DFT results

| crystal | space group | system | functional | remark | electron affinity [eV] |
|---|---|---|---|---|---|
| Mo3Se2STe3 | - | sheet | rSCAN | doubtful | 3.63 |
| NaTaO$_3$ | No. 161 | (11$\bar{2}$0) face, t$_{film}$ = 11.0 Å | PBE0@PBE | - | 2.58 |